Simulation summary

When (C₂H₈N)₂(Br₂)Br₂ [Pmna, orthorhombic] is calculated with r2SCAN+D4, the calculated energy gap is 2.48 eV.